Computed values

With DFT (PBEsol), we obtain for Sr4SbTe2Cl (space group I4/mmm) (remark: doubtful) an electron effective mass of 0.35 mₑ.